DFT results

MACE-MPA-0+D3(BJ) (machine-learned potential) predicts that the (010) Sr3SSe2 surface in No. 71 (12.3 Å thick layer) has a surface energy of 0.56 J/m².
r2SCAN gives the (100) surface of CsTaSBr4 in C2 (5.6 Å film) (remark: doubtful: it includes the strain energy of another functional's geometry) a surface energy of 0.04 J/m².
PBEsol predicts that the (010) europium(II) hydride surface in No. 62 (3.6 Å thick layer) has a surface energy of 0.76 J/m².
r2SCAN+D3(BJ)-ATM+SOC gives the (010) Al5CuPtSr surface in No. 44 (18.2 Å thick layer) (remark: doubtful: it includes the strain energy of another functional's geometry) a surface energy of 1.48 J/m².
PBEsol predicts that the (100) surface of Ti4Nb4Ir in I4/mmm (9.6 Å film) has a surface energy of 2.15 J/m².
PBEsol gives the (11-20) zinc germanium nitride surface in No. 160 (9.6 Å thick layer) a surface energy of 1.32 J/m².
r2SCAN gives the (010) Cu2Mg5Ca surface in No. 71 (8.2 Å thick layer) a surface energy of 0.80 J/m².
HSE06 gives the (100) SnScBa surface in No. 129 (9.9 Å thick layer) (remark: doubtful: it includes the strain energy of another functional's geometry) a surface energy of 0.77 J/m².
r2SCAN gives the (110) Ag4HfSc surface in No. 123 (9.9 Å thick layer) a surface energy of 1.32 J/m².
vdW-DF-cx predicts that the (10-10) Ni2YMgSi2 surface in No. 164 (17.4 Å thick layer) (remark: doubtful: it includes the strain energy of another functional's geometry) has a surface energy of 2.37 J/m².
optB88-vdW predicts that the (110) Pt3PdGe2 surface in No. 26 (9.9 Å thick layer) (remark: doubtful: it includes the strain energy of another functional's geometry) has a surface energy of 1.36 J/m².
WC gives the (10-10) Al3PdMg3Ge2 surface in No. 189 (5.8 Å thick layer) (remark: doubtful: it includes the strain energy of another functional's geometry) a surface energy of 1.05 J/m².